First-principles data

cubic molybdenum (Mo) [Im-3m], substitutional vanadium by PBEsol + defect scattering theory → residual resistivity in the dilute limit 0.211 μΩ cm per at.%
Si(100) (2×1) dimer surface, one OH and one H per dimer, OH on the same-side atom of successive dimers, reaction O-H* + SiH2(NEt2)2 → O-SiH2(NEt2)* + HNEt2 (first ligand exchange), in-plane supercell area 1.18 nm² by r2SCAN+rVV10 (remark: this method missed its lab check on barriers) → overall barrier (largest rise from any state to a later one, desorption included) 0.48 eV